{"formula": "wurtzite GaN with 8.33% Sc on the cation sublattice", "case": "(0001) film, equibiaxial strain 0%, one SQS realization (Ga44Sc4N48), single polarization domain", "xc": "PBEsol", "remark": "the same calculation in r2SCAN+rVV10 missed its lab check", "piezoelectric constant d33,f of a clamped film (along its normal) [pm/V]": 2.83}
{"formula": "Sc-doped polar orthorhombic Hf0.5Zr0.5O2 (Pca2₁) with Sc on 12.5% of cation sites and charge-compensating vacancies on 3.12% of O sites", "case": "(001) thin film under -2% epitaxial strain, equal biaxial, one Hf14Zr14Sc4O62 SQS supercell, single-domain, Cartesian 1 along the longest lattice vector of the polar cell, 3 along +P with fluorite as the zero of polarization", "xc": "PBEsol", "remark": "not checked against measurements; the polar phase is strongly distorted; functionals disagree widely", "piezoelectric constant d33,f of a clamped film (along its normal) [pm/V]": 2.30}
{"formula": "wurtzite GaN with 8.33% La on the cation sublattice", "case": "(0001) film, equibiaxial strain -1%, one SQS realization (Ga44La4N48), single polarization domain", "xc": "LDA", "remark": "the same calculation in r2SCAN+rVV10 missed its lab check", "piezoelectric constant d33,f of a clamped film (along its normal) [pm/V]": 2.45}
{"formula": "polar orthorhombic (Pca21) HfO2", "case": "ε_biax = 0%, (011) film, monodomain, axes: 1 long, 3 along P (P = 0 in fluorite)", "xc": "r2SCAN+rVV10", "remark": "not checked against measurements", "piezoelectric constant d33,f of a clamped film (along its normal) [pm/V]": -1.45}
{"formula": "Zn-Ti co-doped wurtzite AlN with 16.7% Zn and 16.7% Ti on the cation sites", "case": "(0001) film, equibiaxial strain 0%, one SQS realization (Al32Zn8Ti8N48), single polarization domain", "xc": "PBEsol", "remark": "the same calculation in r2SCAN+rVV10 missed its lab check", "piezoelectric constant d33,f of a clamped film (along its normal) [pm/V]": 6.21}
{"formula": "Zn-Ti co-doped wurtzite AlN with 8.33% Zn and 8.33% Ti on the cation sites", "case": "(0001) film, equibiaxial strain -3%, one SQS realization (Al40Zn4Ti4N48), single polarization domain", "xc": "r2SCAN", "remark": "the same calculation in r2SCAN+rVV10 missed its lab check", "piezoelectric constant d33,f of a clamped film (along its normal) [pm/V]": 2.51}
{"formula": "wurtzite GaN with Y on 33.3% of the cation sites", "case": "(0001) film at -1% biaxial strain, one quasi-random Ga32Y16N48 cell, single domain", "xc": "LDA", "remark": "the same calculation in r2SCAN+rVV10 missed its lab check", "piezoelectric constant d33,f of a clamped film (along its normal) [pm/V]": 7.53}
{"formula": "polar orthorhombic (Pca21) ZrO2", "case": "ε_biax = +3%, (001) film, monodomain, axes: 1 long, 3 along P (P = 0 in fluorite)", "xc": "LDA", "remark": "not checked against measurements", "piezoelectric constant d33,f of a clamped film (along its normal) [pm/V]": -8.15}